gas-phase reaction MoCl5 + Si(OH)2(OSiH3)2 → Mo(OSi(OH)(OSiH3)2)Cl4 + HCl, second reactant: a molecular model of a geminal silanol; surface modeled: silica
functional: r2SCAN-D4//ωB97X-D3(BJ)
remark: not checked against measurements
ΔH‡ (298 K, doublet path, vs. separated reactants): -14.8 kJ/mol

gas-phase reaction MoCl5 + NH3 → MoCl4(NH2) + HCl
functional: ωB97M(2)//PBE0-D3(BJ)
remark: not checked against measurements; the barrier from the reactants' complex may be much higher
one-step barrier height in enthalpy at 298 K with respect to the free reactants: 21.9 kJ/mol

the gas-phase reaction ZnH(hmds) → Zn + SiMe3(NHSiMe3), hmds: bis(trimethylsilyl)amido
functional: ωB97M(2)//PBE0-D3(BJ)
remark: not checked against measurements
ΔH^‡(298 K), single step: 296.7 kJ/mol

gas-phase reaction Se(NEt2)2 → Se(NHEt)(NEt2) + C2H4
functional: ωB97M(2)//PBE0-D3(BJ)
remark: not checked against measurements
ΔH^‡(298 K), single step: 269.3 kJ/mol

gas-phase reaction RuCpEt(CO)2 + SiH4 → RuCpH(CO)2 + SiH3Et
functional: ωB97M(2)//ωB97M-V
remark: not checked against measurements; the program warned about an electronic state; oxidative addition wasn't searched
one-step barrier height in enthalpy at 298 K with respect to the free reactants: 312.8 kJ/mol

gas-phase oxidative insertion of Ru(tmm)(CO)2 into Si2H6 to form Ru(SiH3)2(tmm)(CO)2, tmm: trimethylenemethane
functional: ωB97M-V//ωB97X-D3(BJ)
remark: this method missed its lab check on activation energies
ΔH‡(298 K) relative to separated reactants on the singlet surface: -25.2 kJ/mol

gas-phase reaction W(NtBu)2H(NMe2) → W(NtBu)2 + HNMe2
functional: r2SCAN-D4//PBE0-D3(BJ)
remark: not checked against measurements; the saddle lies below the separated products
ΔH^‡(298 K), single step: 219.8 kJ/mol

gas-phase reaction AlHMe2 + H2O → AlHMe(OH) + CH4
functional: CCSD(T)//PBE0-D3(BJ)
remark: not checked against measurements; the reactants first form a complex; the barrier from the reactants' complex may be much higher
one-step barrier height in enthalpy at 298 K with respect to the free reactants: -8.9 kJ/mol

gas-phase reaction Sn(tBu)(NMe2)3 + HF → SnF(NMe2)3 + isobutane
functional: PBE0-D3(BJ)
remark: not checked against measurements; the barrier from the reactants' complex may be much higher
one-step barrier height in enthalpy at 298 K with respect to the free reactants: 97.5 kJ/mol
Eyring activation entropy of one step at 298 K and 1 bar, with separated reactants as reference: -155 J/(mol K)

gas-phase reaction Ti(NHEt)(NMe2)3 → Ti(NH2)(NMe2)3 + C2H4
functional: ωB97M(2)//PBE0-D3(BJ)
remark: not checked against measurements
ΔH^‡(298 K), single step: 271.2 kJ/mol

gas-phase ligand exchange Ti(N(CH3)2)4 + SiH2Cl2 → Ti(N(CH3)2)3Cl + SiH2ClN(CH3)2
functional: ωB97M-V//ωB97X-D3(BJ)
remark: not checked against measurements
ΔH‡(298 K) relative to separated reactants on the singlet surface: -4.7 kJ/mol

gas-phase reaction SiCl3(CH2CH2CH3) + cyclo[NHSiH2NHSiH2] → SiCl2(CH2CH2CH3)(cyclo[NSiH2NHSiH2]) + HCl, second reactant: a molecular model of a silazane ring of two Si; surface modeled: silicon nitride
functional: ωB97M-V//ωB97X-D3(BJ)
remark: not checked against measurements; a structure keeps a stray imaginary mode; part of the path wasn't followed, so the barrier may be higher
ΔH‡(298 K) relative to separated reactants on the singlet surface: 43.7 kJ/mol

gas-phase reaction Ir(Me-amd)(C2H4)2 + NH3 → Ir(NH2)(C2H4)2 + HMe-amd, Me-amd: N,N'-dimethylacetamidinato
functional: r2SCAN-D4//PBE0-D3(BJ)
remark: not checked against measurements; the saddle lies below the separated products; the reactants first form a complex; the barrier from the reactants' complex may be much higher
one-step barrier height in enthalpy at 298 K with respect to the free reactants: -20.7 kJ/mol

the gas-phase reaction Zn(OEt)2 → Zn(OH)(OEt) + C2H4
functional: ωB97M(2)//PBE0-D3(BJ)
remark: not checked against measurements
ΔH^‡(298 K), single step: 251.9 kJ/mol

gas-phase reaction BiH2I → BiH + HI
functional: r2SCAN-D4//ωB97M-V
remark: not checked against measurements; the products need a change of spin
ΔH^‡(298 K), single step: 119.4 kJ/mol

gas-phase reaction NH3 + SiH(NH2)3 → H2 + Si(NH2)4, second reactant: a molecular model of a hydride on nitride; surface modeled: silicon nitride
functional: PBE0-D3(BJ)//ωB97X-D3(BJ)
remark: not checked against measurements
ΔH‡(298 K) relative to separated reactants on the singlet surface: 120.4 kJ/mol

the gas-phase reaction AsH2(tBu) + H2O → AsH2(OH) + isobutane
functional: PBE0-D3(BJ)
remark: not checked against measurements; the barrier from the reactants' complex may be much higher
one-step barrier height in enthalpy at 298 K with respect to the free reactants: 249.7 kJ/mol
Eyring activation entropy of one step at 298 K and 1 bar, with separated reactants as reference: -144 J/(mol K)

gas-phase reaction PH2(SMe) → PH + MeSH
functional: CCSD(T)//PBE0-D3(BJ)
remark: not checked against measurements; the products need a change of spin
ΔH^‡(298 K), single step: 222.3 kJ/mol

gas-phase silylation reaction CuCl + SiHCl3 → Cu(SiCl3) + HCl
functional: r2SCAN-D4//ωB97X-D3(BJ)
remark: not checked against measurements
ΔH‡(298 K) relative to separated reactants on the singlet surface: 70.2 kJ/mol

gas-phase reaction Ru(C2H5)Cp(CO)2 + Si(OH)(CH3)(OSiH3)2 → Ru(OSi(CH3)(OSiH3)2)Cp(CO)2 + C2H6, second reactant: a molecular model of a silanol beside a methyl; surface modeled: a low-k organosilicate
functional: PBE0-D3(BJ)//ωB97X-D3(BJ)
remark: not checked against measurements
ΔH‡(298 K) relative to separated reactants on the singlet surface: 218.6 kJ/mol

gas-phase reaction GeCl3(NEt2) → GeCl3(NHEt) + C2H4
functional: ωB97M(2)//PBE0-D3(BJ)
remark: not checked against measurements
ΔH^‡(298 K), single step: 300.2 kJ/mol

gas-phase reaction SnMe(NMe2)3 + NH3 → Sn(NH2)(NMe2)3 + CH4
functional: r2SCAN-D4//PBE0-D3(BJ)
remark: not checked against measurements; the barrier from the reactants' complex may be much higher
one-step barrier height in enthalpy at 298 K with respect to the free reactants: 141.0 kJ/mol

gas-phase reaction TeHMe → Te + CH4
functional: ωB97M-V//PBE0-D3(BJ)
remark: not checked against measurements; the products need a change of spin
ΔH^‡(298 K), single step: 167.2 kJ/mol
single-step barrier height in Gibbs free energy at 298 K and 1 bar: 168 kJ/mol
single-step barrier height in Gibbs free energy at 500 K and 1 bar: 168 kJ/mol
single-step barrier height in Gibbs free energy at 700 K and 1 bar: 169 kJ/mol

vapor-phase CH3OH addition to CrO2Cl2 producing CrO(CH3O)(OH)Cl2
functional: CCSD(T)//ωB97X-D3(BJ)
remark: not checked against measurements; its basis overbinds saddles with such heavy atoms, so the barrier is probably too low
ΔH‡(298 K) relative to separated reactants on the singlet surface: 137.1 kJ/mol